Simulation summary

| Crystal | Symmetry | System | Theory | Remark | Result |
|---|---|---|---|---|---|
| corundum-type gallium sesquioxide | - | C_Ga, in the growth that favours it most, with chemical potentials relative to the elements of 0 eV for C and -2.11 eV for Ga | r²SCAN with HSE06 band edges + a hydrogenic model with r²SCAN's band mass | not checked against measurements | formation energy at the VBM for charge state 0 3.91 eV |
| 3R-MoS2 | R3m | interstitial As, in the growth that favours it most, with chemical potentials relative to the elements of 0 eV for As | r²SCAN+rVV10 with HSE06 band edges | a lower state may be missing; not checked against measurements | formation energy at the VBM for charge state +2 3.23 eV; formation energy at the VBM for charge state +1 3.66 eV; formation energy at the VBM for charge state 0 4.50 eV; formation energy at the VBM for charge state -1 4.96 eV; defect formation energy E^f for a mid-gap Fermi level 4.25 eV |
| monoclinic HfO2 | P21/c | Li on Hf's site, in the growth that favours it most, with chemical potentials relative to the elements of -2.77 eV for Li and -9.21 eV for Hf | r²SCAN with HSE06 band edges + a polaron self-interaction correction | not checked against measurements | formation energy at the VBM for charge state -2 7.51 eV |
| ordered Sc0.125Al0.875N | Cm | Na_i, an ordered alloy, in the growth that favours it most, with chemical potentials relative to the elements of 0 eV for Na | r²SCAN with HSE06 band edges + a polaron self-interaction correction | a lower state may be missing; not checked against measurements | formation energy at the VBM for charge state 0 5.36 eV |
| ferroelectric LiTaO3 | R3c | Gd on Li's site, in the growth that favours it most, with chemical potentials relative to the elements of -3.32 eV for Gd and -1.27 eV for Li | r²SCAN with HSE06 band edges | the guest's 4f shell is frozen; not checked against measurements | formation energy at the VBM for charge state +2 -7.31 eV; defect formation energy E^f for a mid-gap Fermi level -1.88 eV |
| 4H-carborundum | - | Ru_Si, on the 2b site with 4 C neighbours at a mean 1.89 Å, in the growth that favours it most, with chemical potentials relative to the elements of -0.73 eV for Ru and -0.59 eV for Si | r²SCAN with HSE06 band edges | not checked against measurements | formation energy at the VBM for charge state +2 2.94 eV; formation energy at the VBM for charge state +1 3.23 eV; formation energy at the VBM for charge state 0 4.15 eV; formation energy at the VBM for charge state -1 6.97 eV; formation energy at the VBM for charge state -2 10.31 eV; defect formation energy E^f for a mid-gap Fermi level 4.15 eV |
| HfZrO4 | P-1 | Si on O's site, an ordered alloy, on the 2i site with 1 Hf + 2 Zr + 1 O neighbours at a mean 2.20 Å, in the growth that favours it most, with chemical potentials relative to the elements of -0.02 eV for Si and -4.64 eV for O | r²SCAN with HSE06 band edges | not checked against measurements | formation energy at the VBM for charge state +3 -5.80 eV; formation energy at the VBM for charge state +2 -3.07 eV; formation energy at the VBM for charge state +1 1.18 eV; formation energy at the VBM for charge state 0 5.30 eV; formation energy at the VBM for charge state -1 10.01 eV; formation energy at the VBM for charge state -2 14.42 eV |
| zinc-blende GeSi | F-43m | interstitial Li, in the growth that favours it most, with chemical potentials relative to the elements of -0.6 eV for Li | r²SCAN with HSE06 band edges + a hydrogenic model with r²SCAN's band mass | a lower state may be missing; not checked against measurements | formation energy at the VBM for charge state 0 1.21 eV |
| monoclinic zirconium(IV) oxide | - | Re_Zr, in the growth that favours it most, with chemical potentials relative to the elements of 0 eV for Re and -6.31 eV for Zr | r²SCAN with HSE06 band edges | not checked against measurements | formation energy at the VBM for charge state +3 -5.14 eV; formation energy at the VBM for charge state +2 -3.65 eV; formation energy at the VBM for charge state +1 -1.64 eV; formation energy at the VBM for charge state 0 1.40 eV; formation energy at the VBM for charge state -1 5.89 eV; defect formation energy E^f for a mid-gap Fermi level 0.96 eV |
| hafnon (hafnium(IV) silicate) | - | Al_Si, in the growth that favours it most, with chemical potentials relative to the elements of -6.62 eV for Al and -7.1 eV for Si | r²SCAN with HSE06 band edges | not checked against measurements | formation energy at the VBM for charge state -1 3.44 eV; defect formation energy E^f for a mid-gap Fermi level -0.18 eV |
| cuprite (red copper oxide) | - | Na_i, in the growth that favours it most, with chemical potentials relative to the elements of -1.89 eV for Na | r²SCAN with HSE06 band edges | a lower state may be missing; not checked against measurements | formation energy at the VBM for charge state +1 1.16 eV; formation energy at the VBM for charge state 0 2.63 eV; defect formation energy E^f for a mid-gap Fermi level 2.18 eV |
| α-tin(II) oxide | P4/nmm | K_Sn, in the growth that favours it most, with chemical potentials relative to the elements of -1.5 eV for K and 0 eV for Sn | r²SCAN+rVV10 with HSE06 band edges + a hydrogenic model with r²SCAN's band mass | an unsure finite-size correction; not converged with the cell's size; not checked against measurements | formation energy at the VBM for charge state 0 0.51 eV |
| elemental silicon | - | F_Si, in the growth that favours it most, with chemical potentials relative to the elements of -4.24 eV for F and 0 eV for Si | r²SCAN with HSE06 band edges | not checked against measurements | formation energy at the VBM for charge state +1 3.58 eV; formation energy at the VBM for charge state 0 4.07 eV; formation energy at the VBM for charge state -1 5.08 eV; formation energy at the VBM for charge state -2 6.52 eV; defect formation energy E^f for a mid-gap Fermi level 4.07 eV |
| beta-trisilicon tetranitride | P63/m | Cr_i, in the growth that favours it most, with chemical potentials relative to the elements of 0 eV for Cr | r²SCAN with HSE06 band edges | a lower state may be missing; an unsure finite-size correction; not checked against measurements | formation energy at the VBM for charge state +3 -1.56 eV; formation energy at the VBM for charge state -4 26.76 eV |
| rutile GeO2 | P42/mnm | interstitial As, in the growth that favours it most, with chemical potentials relative to the elements of 0 eV for As | r²SCAN with HSE06 band edges | a lower state may be missing; an unsure finite-size correction; not checked against measurements | formation energy at the VBM for charge state +4 -1.79 eV; formation energy at the VBM for charge state +3 -0.82 eV; defect formation energy E^f for a mid-gap Fermi level 4.81 eV |
| IGZO | R3m | Hf_Ga, in the growth that favours it most, with chemical potentials relative to the elements of -5.26 eV for Hf and -0.8 eV for Ga | r²SCAN with HSE06 band edges + a hydrogenic model with r²SCAN's band mass | not checked against measurements | formation energy at the VBM for charge state 0 1.07 eV |
| B-ditantalum pentoxide | - | Pb_Ta, in the growth that favours it most, with chemical potentials relative to the elements of -2.27 eV for Pb and -8.07 eV for Ta | r²SCAN with HSE06 band edges + a polaron self-interaction correction | not checked against measurements | formation energy at the VBM for charge state 0 3.95 eV |
| gallium mononitride | - | Ta_Ga, in the growth that favours it most, with chemical potentials relative to the elements of -1.4 eV for Ta and 0 eV for Ga | r²SCAN with HSE06 band edges + a polaron self-interaction correction | not checked against measurements | formation energy at the VBM for charge state +1 0.16 eV |
| yttrium aluminum garnet (Y3Al5O12) | - | C_Y, in the growth that favours it most, with chemical potentials relative to the elements of 0 eV for C and -6.61 eV for Y | r²SCAN with HSE06 band edges | an unsure finite-size correction; not checked against measurements | formation energy at the VBM for charge state -3 20.60 eV |
| h-boron nitride | - | Ti_i, in the growth that favours it most, with chemical potentials relative to the elements of -1.98 eV for Ti | r²SCAN+rVV10 with HSE06 band edges | a lower state may be missing; not checked against measurements | formation energy at the VBM for charge state +1 1.64 eV; formation energy at the VBM for charge state 0 5.52 eV; formation energy at the VBM for charge state -1 10.25 eV; formation energy at the VBM for charge state -2 16.58 eV; defect formation energy E^f for a mid-gap Fermi level 4.40 eV |
| GeAsSe | Pnna | Co_i, in the growth that favours it most, with chemical potentials relative to the elements of -0.86 eV for Co | r²SCAN+rVV10 with HSE06 band edges | a lower state may be missing; not checked against measurements | formation energy at the VBM for charge state +2 0.20 eV; formation energy at the VBM for charge state +1 0.77 eV; formation energy at the VBM for charge state 0 2.39 eV; formation energy at the VBM for charge state -1 4.15 eV; defect formation energy E^f for a mid-gap Fermi level 1.91 eV |
| YAl3N4 | Cm | Fe on Y's site, an ordered alloy, in the growth that favours it most, with chemical potentials relative to the elements of 0 eV for Fe and -2.89 eV for Y | r²SCAN with HSE06 band edges | the host itself is unstable; the chemical potentials are unsure; the defect may not keep this charge in a larger cell; not checked against measurements | formation energy at the VBM for charge state +3 -2.59 eV |
| indium monoantimonide | - | Si_Sb, in the growth that favours it most, with chemical potentials relative to the elements of 0 eV for Si and -0.41 eV for Sb | r²SCAN+rVV10 with HSE06 band edges + a hydrogenic model with r²SCAN's band mass | an unsure finite-size correction; not checked against measurements | formation energy at the VBM for charge state 0 0.95 eV |